First-principles data

DD-r2SCAN + one-dimensional multiphonon theory with HSE06 coupling run on monoclinic HfO2 (P21/c), Ru interstitial, μ_tot(q = 0) = 0 μB, μ_tot(q = -1) = 1 μB, q = 0 in a metastable atomic configuration (remark: a lower electronic state was found; one charge is never the lowest (negative U); from an extrapolated curve; such values missed their lab check badly, and real capture can be far faster) finished: σ_n (direct multiphonon, 300 K, q = 0) = 4.8e-15 cm²